First-principles data

formula & symmetry & case & method & remark & result \\
\hline
alpha-Ge$_{3}$N$_{4}$ & - & neutral N$_{\mathrm{i}}$ defect, 28-atom supercell & PBE & - & net μ$_{spin}$ per cell 1 Bohr magnetons; largest atomic spin magnetic moment 0.318 Bohr magnetons \\
beta-Si$_{3}$N$_{4}$ & - & neutral V$_{\mathrm{N}}$ defect (site 2 of 2), 42-atom supercell & PBE+D3(BJ) & - & net μ$_{spin}$ per cell 0.999 Bohr magnetons; largest atomic spin magnetic moment 0.103 Bohr magnetons \\
rhombohedral ordered AlP$_{0.5}$As$_{0.5}$ & R3m & Zn$_{\mathrm{Al}}$ defect (next to 4 As), sublattice concentration 1/16 & HSEsol & doubtful & net μ$_{spin}$ per cell 0.000 Bohr magnetons; largest atomic spin magnetic moment 0.000 Bohr magnetons \\
trigonal Bi$_{3}$TeSe$_{2}$ & P3m1 & neutral V$_{\mathrm{Bi}}$ defect (site 6 of 6), 36-atom supercell & HSE06 & doubtful & net μ$_{spin}$ per cell 0.481 Bohr magnetons; largest atomic spin magnetic moment 0.060 Bohr magnetons \\
Li2ZnCl4 & I41/amd & S substituting for Cl, 1 in 16 & PBEsol & doubtful & net μ$_{spin}$ per cell 1 Bohr magnetons; largest atomic spin magnetic moment 0.417 Bohr magnetons \\
rhombohedral AlScO$_{3}$ & R3c & Zr$_{\mathrm{Sc}}$ defect, doped with 25% zirconium & r2SCAN & - & net μ$_{spin}$ per cell 0.999 Bohr magnetons; largest atomic spin magnetic moment 0.484 Bohr magnetons \\
rhombohedral FeBr$_{3}$ & R$\bar{3}$ & neutral V$_{\mathrm{Fe}}$ defect, -2.4% biaxial strain in the (0001) plane, 32-atom supercell & HSE06 & doubtful & net μ$_{spin}$ per cell 2 Bohr magnetons; largest atomic spin magnetic moment 3.959 Bohr magnetons \\
trigonal SnTiS$_{3}$Se & P3m1 & neutral V$_{\mathrm{Se}}$ defect, 24-atom supercell & PBE+D3(BJ) & doubtful: the moment doesn't fit the electron count, so bands are partly filled on this k-mesh & net μ$_{spin}$ per cell 1.89 Bohr magnetons; largest atomic spin magnetic moment 0.493 Bohr magnetons \\
InScZnO4 & R3m & neutral F interstitial, 28-atom cell & HSE06 & doubtful & net μ$_{spin}$ per cell 0.001 Bohr magnetons; largest atomic spin magnetic moment 0.059 Bohr magnetons \\
monoclinic GaIn$_{2}$YN$_{4}$ & Cm & neutral V$_{\mathrm{Ga}}$ defect, 32-atom supercell & LDA & - & net μ$_{spin}$ per cell 2.963 Bohr magnetons; largest atomic spin magnetic moment 0.463 Bohr magnetons \\
rhombohedral Ga$_{2}$InScO$_{6}$ & R3 & neutral V$_{\mathrm{Ga}}$ defect (site 2 of 2), 40-atom supercell & LDA & - & net μ$_{spin}$ per cell 3 Bohr magnetons; largest atomic spin magnetic moment 0.554 Bohr magnetons \\
delafossite GaCuO$_{2}$ & R$\bar{3}$m & neutral V$_{\mathrm{Ga}}$ defect, 28-atom supercell & r2SCAN & - & net μ$_{spin}$ per cell 3 Bohr magnetons; largest atomic spin magnetic moment 0.344 Bohr magnetons \\
hexagonal ordered Sn$_{1.5}$Si$_{1.5}$N$_{4}$ & P$\bar{6}$ & S$_{\mathrm{N}}$ defect (next to 3 Si), sublattice concentration 1/16 & LDA & doubtful & net μ$_{spin}$ per cell 0.000 Bohr magnetons; largest atomic spin magnetic moment 0.000 Bohr magnetons \\
tetragonal ordered Ba$_{0.5}$Sr$_{0.5}$TiO$_{3}$ & P4mm & neutral V$_{\mathrm{Ti}}$ defect (6-fold site), 30-atom supercell & PBE & doubtful: the moment doesn't fit the electron count, so bands are partly filled on this k-mesh & net μ$_{spin}$ per cell 3.875 Bohr magnetons; largest atomic spin magnetic moment 0.440 Bohr magnetons \\
LaYAl2O6 & R32 & Si substituting for Al, 1 in 8 & PBEsol & doubtful & net μ$_{spin}$ per cell 0.387 Bohr magnetons; largest atomic spin magnetic moment 0.040 Bohr magnetons \\
tetragonal ZnNaAs & P4/nmm & neutral V$_{\mathrm{As}}$ defect, 24-atom supercell & revPBE+D3(BJ) & doubtful & net μ$_{spin}$ per cell 0.000 Bohr magnetons; largest atomic spin magnetic moment 0.000 Bohr magnetons \\
cubic ordered Si$_{0.5}$Sn$_{0.5}$ & F$\bar{4}$3m & neutral V$_{\mathrm{Sn}}$ defect, 32-atom supercell & PBEsol & doubtful: the moment doesn't fit the electron count, so bands are partly filled on this k-mesh & net μ$_{spin}$ per cell 0.506 Bohr magnetons; largest atomic spin magnetic moment 0.026 Bohr magnetons \\
orthorhombic PtTiSi & Pnma & As$_{\mathrm{Si}}$ defect, doped with 25% arsenic & LDA & doubtful & net μ$_{spin}$ per cell 0.123 Bohr magnetons; largest atomic spin magnetic moment 0.030 Bohr magnetons \\
ilmenite-type ZnGeO3 & R-3 & neutral Zn-on-Ge antisite, 40-atom cell & PBEsol & - & net μ$_{spin}$ per cell 2 Bohr magnetons; largest atomic spin magnetic moment 0.206 Bohr magnetons \\
rhombohedral NiMgO$_{2}$ & R$\bar{3}$m & neutral V$_{\mathrm{Ni}}$ defect, 28-atom supercell & r2SCAN & - & net μ$_{spin}$ per cell 10 Bohr magnetons; largest atomic spin magnetic moment 1.464 Bohr magnetons \\
CuGaW2O8 & P2 & N substituting for O (site 3 of 4), 12.5% N & r2SCAN & - & net μ$_{spin}$ per cell 1 Bohr magnetons; largest atomic spin magnetic moment 0.649 Bohr magnetons \\
W3MoSe8 & P-6m2 & As substituting for Se (site 1 of 4), 1 in 24 & r²SCAN+rVV10 & doubtful & net μ$_{spin}$ per cell 0.226 Bohr magnetons; largest atomic spin magnetic moment 0.042 Bohr magnetons \\
tetragonal PbLi$_{4}$Se$_{2}$I$_{2}$ & P4/mmm & Te$_{\mathrm{I}}$ defect (8-fold site), sublattice concentration 1/8 & MS2 & doubtful & net μ$_{spin}$ per cell 1 Bohr magnetons \\
triclinic SiO$_{2}$ & P1 & B$_{\mathrm{Si}}$ defect (site 3 of 4), sublattice concentration 1/16 & r2SCAN & - & net μ$_{spin}$ per cell 1 Bohr magnetons; largest atomic spin magnetic moment 0.322 Bohr magnetons \\
cubic perovskite SrSiO$_{3}$ & - & Sb$_{\mathrm{Si}}$ defect, sublattice concentration 1/8 & r²SCAN+D4 & - & net μ$_{spin}$ per cell 0.926 Bohr magnetons; largest atomic spin magnetic moment 0.322 Bohr magnetons \\
monoclinic ordered WSe$_{1.25}$Te$_{0.75}$ & Pm & neutral W$_{\mathrm{Se}}$ defect (site 2 of 5), 24-atom supercell & PBE+rVV10L & doubtful & net μ$_{spin}$ per cell 0.354 Bohr magnetons; largest atomic spin magnetic moment 0.141 Bohr magnetons \\
monoclinic ordered YTa$_{0.5}$Nb$_{0.5}$O$_{4}$ & C2 & P$_{\mathrm{O}}$ defect (site 4 of 4), sublattice concentration 1/16 & rVV10 & - & net μ$_{spin}$ per cell 1 Bohr magnetons; largest atomic spin magnetic moment 0.313 Bohr magnetons \\
cubic ordered Mg$_{0.75}$Zn$_{0.25}$O & Pm$\bar{3}$m & neutral V$_{\mathrm{Zn}}$ defect, 32-atom supercell & LDA & doubtful & net μ$_{spin}$ per cell 0.301 Bohr magnetons; largest atomic spin magnetic moment 0.026 Bohr magnetons \\
WMoSe2Te2 & P3m1 & neutral Mo-on-Te antisite (next to 3 Mo), 24-atom cell & r2SCAN & - & net μ$_{spin}$ per cell 2 Bohr magnetons; largest atomic spin magnetic moment 1.735 Bohr magnetons \\
rhombohedral ordered KCl$_{0.6}$Br$_{0.4}$ & R$\bar{3}$m & Sr$_{\mathrm{K}}$ defect (site 3 of 3), doped with 20% strontium & PBEsol & doubtful: the moment doesn't fit the electron count, so bands are partly filled on this k-mesh & net μ$_{spin}$ per cell 0.611 Bohr magnetons; largest atomic spin magnetic moment 0.131 Bohr magnetons \\
trigonal ordered Ge$_{0.875}$Si$_{0.125}$ & P3m1 & Ga$_{\mathrm{Ge}}$ defect (site 2 of 7), doped with 14.3% gallium & PBEsol & doubtful & net μ$_{spin}$ per cell 0.180 Bohr magnetons; largest atomic spin magnetic moment 0.027 Bohr magnetons \\
trigonal AlIn$_{2}$Sb$_{2}$As & P3m1 & neutral V$_{\mathrm{Sb}}$ defect (next to 4 In), 24-atom supercell & PBEsol+D3(BJ) & doubtful: the moment doesn't fit the electron count, so bands are partly filled on this k-mesh & net μ$_{spin}$ per cell 0.664 Bohr magnetons; largest atomic spin magnetic moment 0.039 Bohr magnetons \\